Simulation summary

Crystal	Space group	Case	Theory	Remark	Configurational energy relative to the ordered P-3m1 structure containing 29% unlike pairs [meV atom⁻¹]
Ge2Au2Te5	#164	ordered, space group P-3m1, 0% unlike pairs	DFT (r2SCAN)	doubtful: it includes the strain energy of another functional's geometry	-2.395